crystal; system; functional; result
pre-reactive complex in the gas-phase insertion reaction of ReCl5 with SiH2 to give Re(SiH2Cl)Cl4; S = 1; ωB97X-D3(BJ); "distance between the Re and Cl atoms whose bond is broken in the reaction 2.54 Å; Re-Cl Mayer bond order (bond broken by the reaction) 0.39; separation of the rhenium and silicon atoms between which the reaction forms a bond 3.62 Å; Re–Si Mayer BO (bond made in the reaction) 0.03; separation of the silicon and chlorine atoms between which the reaction forms a bond 2.12 Å; Si–Cl Mayer BO (bond made in the reaction) 0.94"
encounter complex of ReCl5 and CH3CH(CH3)OH in the gas-phase protolysis yielding Re(CH3CH(CH3)O)Cl4 and HCl; S = 1; ωB97X-V; "distance between the Re and Cl atoms whose bond is broken in the reaction 2.33 Å; Re-Cl Mayer bond order (bond broken by the reaction) 0.96; distance between the H and O atoms whose bond is broken in the reaction 0.97 Å; H-O Mayer bond order (bond broken by the reaction) 0.91; separation of the rhenium and oxygen atoms between which the reaction forms a bond 2.17 Å; Re–O Mayer BO (bond made in the reaction) 0.40"